Simulation summary

Pd7InGe2 (I4/mmm) by PBEsol => elastic constant C33 234.7 GPa, elastic constant C44 53.53 GPa, Poisson's ratio (Hill average) 0.355, longitudinal speed of sound in a polycrystal 4.774 km/s, transverse speed of sound in a polycrystal 2.263 km/s, elastic Debye temperature 301.6 K